When Li2BaSnTe4 (I-42m) is calculated with r2SCAN+rVV10, the calculated SOC-corrected minimum direct gap is 0.81 eV.